First-principles data

compound	space group	system	theory	remark	result
VMoN2	P-6m2, #187	-	PBE	-	formation enthalpy -0.79 eV atom⁻¹
Pb2ZrTiO6	P4mm, #99	-	r2SCAN+rVV10	-	elastic stiffness coefficient c33 126.4 GPa; elastic stiffness coefficient c44 37.89 GPa; VRH Poisson's ratio 0.313; speed of sound (longitudinal, polycrystalline) 4.925 km s⁻¹; polycrystalline shear wave velocity 2.569 km s⁻¹; Debye temperature from elastic constants 358.7 K
VFeB8	P2/m	-	MACE-MPA-0 (machine-learned potential)	-	formation enthalpy -0.28 eV atom⁻¹
SiSn	F-43m, #216	uniaxial strain ε = +2% along [111]	GFN1-xTB (tight binding)	without LO-TO splitting	highest optical phonon frequency at Γ 357 cm⁻¹
TaNb3O8	Cmmm, #65	+2% (001) biaxial strain	PBEsol	doubtful	E(ε) − E(0) 11.59 meV/atom
AgCu11Al4	P-4m2, #115	-	MACE-MPA-0 (machine-learned potential)	-	volume per atom 12.9 Å³ per atom
Au5Hg	P3m1, #156	-	LDA	-	density of states within about 0.4 eV of the Fermi energy 0.305 states/eV per atom
GaP	P63/mmc	-	r2SCAN+rVV10	-	min. optical phonon freq. at Γ (imag. as negative) -97.12 cm⁻¹
ScGe2SbS5	-	two-dimensional (2D) nanosheet, uniaxial Δa/a_0 = -2%, with a the shortest lattice vector	r2SCAN	doubtful	E_vac − E_VBM 6.57 eV
HfZrNb2O8	Amm2	+2% biaxial strain in the (001) plane, other dimensions held	PET-MAD-S 1.6 (machine-learned potential)	-	E(ε) − E(0) 16.17 meV/atom; ⟨σ_∥⟩ (tension positive) 11.66 GPa
ZnGaAl	P4mm, #99	-	PET-MAD-S 1.6 (machine-learned potential)	doubtful: it relaxed to a cell whose proportions differ from the given one's by over 8%; without LO-TO splitting	highest optical phonon frequency at Γ 305 cm⁻¹
AlB5N5P	P3m1, #156	at a pressure of 4 GPa	PBE+D3(BJ)	-	volume per atom 9.1 Å³ per atom
Ga3PAs2	Imm2, #44	-	revPBE	-	volume per atom 23.5 Å³ per atom
ZrGeSi2O8	C2/m	at 2 GPa	r2SCAN	-	maximum distance from O to its first-shell neighbors 2.038 Å; volumetric strain -0.737 %
GaAlSb2	R3m, #160	-	r2SCAN+D4	-	volume per atom 28.8 Å³ per atom
BaAg2ZrTe4	Cmm2, #35	uniaxial strain ε = +1% along [100]	HSE03	-	calculated E_g (direct) 2.013 eV